Computed values

formula  space group  functional  maximum on-site magnetic moment [Bohr magnetons]  spontaneous magnetization [T]  Fermi-level spin polarization magnitude [%]  energy gain of the FM state over the most stable alternative spin configuration [meV per magnetic atom]
tetragonal Fe5Ge  P4/mmm, #123  DFT-r2SCAN  2.91  2.07  32  18